- bare m-ZrO2(-111) surface, surface Zr atom (bonded to 6 O, and to N of the adsorbate; 0.9 Å below the adsorbate-free surface's top heavy atom) beside intact adsorbed trisilylamine, 0.75 nm⁻² coverage: r²SCAN ΔSCF on r²SCAN+rVV10 geometries (remark: its lab check passed, but had no case like this; its calibration, in a metal, may not carry over; at best metastable, as a reacted form is lower; less sure for a transition metal in a compound) BE(Zr 3d5/2) relative to E_vac of the surface prior to adsorption (single-line experimental calibration) 186.66 eV
- bare Si0.5Ge0.5(100) slab with surface dimers buckled in a p(2 × 2) pattern, Zr atom (bonded to 4 Cl, and to 2 Ge of the surface) of intact adsorbed ZrCl4, 0.82 nm⁻² coverage: PBEsol ΔSCF on r²SCAN+rVV10 geometries (remark: its lab check passed, but had no case like this; one random arrangement of the alloy; its calibration, in a metal, may not carry over; less sure, as electrons probably drifted into a level that the hole pulls down; less sure for a transition metal in a compound) BE(Zr 3d5/2) relative to E_vac of the surface prior to adsorption (single-line experimental calibration) 186.17 eV
- amorphous Si2N2O terminated with 1.7 NH2, 3.4 OH and 3.4 NH per nm², Zr atom (bonded to 4 Cl, and to 2 N of the surface) of intact adsorbed ZrCl4, 0.85 nm⁻² coverage: HSE06 ΔSCF on r²SCAN+rVV10 geometries (remark: its lab check passed, but had no case like this; one small patch, and a learned potential made the glass; the surface is metastable, as it has a lower form; its calibration, in a metal, may not carry over; less sure for a transition metal in a compound) BE(Zr 3d5/2) relative to E_vac of the surface prior to adsorption (single-line experimental calibration) 187.43 eV
- amorphous InGaZnO4 with 6.9 OH groups/nm², Zr atom (in C6H16N2Zr; bonded to 2 N, and to 2 O of the surface) of the adsorbed product of the step O-H* + O-Zr(NEtMe)3* → (O)2Zr(NEtMe)2* + HNEtMe (earlier: Zr(NEtMe)4 binds at O-H and loses NEtMe as HNEtMe), 0.86 nm⁻² coverage: PBEsol ΔSCF on r²SCAN+rVV10 geometries (remark: its lab check passed, but had no case like this; one small patch, and a learned potential made the glass; the surface is metastable, as it has a lower form; its calibration, in a metal, may not carry over; the product may have lower forms; less sure for a transition metal in a compound) BE(Zr 3d5/2) relative to E_vac of the surface prior to adsorption (single-line experimental calibration) 184.89 eV